Simulation summary

DFT (PBEsol) run on intermetallic MgPt5 [No. 65] finished: bulk modulus B = 235 GPa
DFT (PBEsol) run on Al2GaIr3Rh3Sc3 [No. 44] finished: bulk modulus B = 197 GPa